{"compound": "diamond cubic Si", "space_group": "Fd3̄m", "system": "complex formed by Fe in an interstitial position and H in an interstitial position, charge +2, spin 3/2, about Cs symmetry, nucleus: Si with 1 H at 1.59 Å, 3 Si at 2.34 to 2.41 Å and 1 Fe at 2.47 Å, 2.47 Å from the atom with the most spin", "method": "r2SCAN on HSE06 geometries", "Voronoi atomic spin population ρ [electrons]": 0.008}